Simulation summary

Q: What does rev-vdW-DF2//r²SCAN+rVV10 give for the reaction H(g) → H(surface) on initially bare 4H-SiC(11-20) after adsorption of 18.6 H per nm² (1.07 nm^2 surface supercell) (remark: r2SCAN+rVV10 missed its lab check on metals; a rebuilt layer, which a real surface needn't reach)?
A: The avg. reaction energy, zero to current coverage is -3.37 eV.

Task: estimate the RPBE//r²SCAN+rVV10 result for the reaction O(surface) + 2 HF(g) → 2 F(surface) + H2O(g) on SnO2(110) (rutile, initially clean) following 1:2 O-to-F exchange of 1.6 O/nm² (1.29 nm^2 surface supercell) (remark: not checked against measurements; sensitive to the slab's thickness).
Answer: avg. reaction energy, zero to current coverage -1.55 eV and average reaction energy from 0.8 per nm² to this coverage -1.58 eV

Q: What does RPBE//r²SCAN+rVV10 give for the reaction HBr(g) → Br(surface) + 1/2 H2(g) on bare ZrN(100) following bromine adsorption, 1.2 × 10¹⁴ cm⁻² Br added (0.84 nm^2 surface supercell) (remark: not checked against measurements)?
A: The avg. reaction energy, zero to current coverage is -2.12 eV.

Q: What does rev-vdW-DF2//r²SCAN+rVV10 give for the reaction 1/2 N2(g) → N(surface) on initially bare Nb(110), after adsorbing 6.5 N per nm² (0.92 nm² cell) (remark: r2SCAN+rVV10 missed its lab check; a rebuilt layer, which a real surface needn't reach)?
A: The avg. reaction energy, zero to current coverage is -2.68 eV and the average reaction energy from 4.3 per nm² to this coverage is -2.49 eV.